According to r2SCAN, Mn3Zn2Ga2 in C2/m has a nearest neighbours (Zn–Zn) of 2.49 Å, a nearest neighbours (Zn–Ga) of 2.59 Å and a nearest neighbours (Mn–Ga) of 2.60 Å.
At the r2SCAN level, CsAgO2 in Cmcm shows a calculated band gap of 1.5 eV.
According to r2SCAN+rVV10, Rb2Cu2GeCl6 in C2/m has a distance to the next valence band of 0.20 eV.
According to r2SCAN shifted to the HSE06 gap, Li2PaF6 in P-31m has a refractive index at 589 nm (across c) of 1.52 and a refractive index at 589 nm (along c) of 1.53.
At the r2SCAN level, Sr2Cu4AlSi3 in P-4m2 shows an absorption of a small sphere in water (400 to 700 nm) of 25 μm²/μm³ and an absorption of a small sphere in water (700 to 1350 nm) of 6.9 μm²/μm³.
At the HSE06 level, RbLiFe2Br8 in C2/m shows a calculated least direct gap of 2.94 eV.
According to r2SCAN, Cu5Ga in R32 has a unscreened plasma energy of free electrons of 7.75 eV, a least unscreened plasma energy over polarisations of 7.47 eV, a lowest plasmon of 13.41 eV, a plasmonic quality −ε1/ε2 at 633 nm of 2.0, a sunlight absorbed by an opaque piece of 22 % and a daylight through a 10 nm film of 36 %.
At the r2SCAN level, Ni4ZnAl5 in P4/mmm shows a field gradient Vzz (Zn) of -0.23 ×10²¹ V/m², a field gradient's asymmetry (Zn) of 0.00, a quadrupole coupling size (Zn) of 0.669 MHz and a highest NQR line (Zn) of 0.201 MHz.
According to HSE06, MnGeSe3 in R-3 has a calculated band gap of 0.0 eV.
According to r2SCAN, CsN3S2O4 in P21/c has an electron density of states mass of 17 m_e, an effective density of conduction states at 300 K of 1.8e+21 per cm³, a distance to the next conduction band of 0.00 eV, a hole mass of 11 m_e, a hole density of states mass of 8.6 m_e and an effective density of valence states at 300 K of 6.4e+20 per cm³.
At the r2SCAN+U level, CsK2Mo3F12 in R-3m shows an electrons per atom (filled shells, F 2p) of 5.7 and a band centre from the valence band top (filled shells, F 2p) of -4.43 eV.
According to r2SCAN, Zr3O2 in R-3c has an absorption of a small sphere in water (400 to 700 nm) of 15 μm²/μm³ and an absorption of a small sphere in water (700 to 1350 nm) of 4.0 μm²/μm³.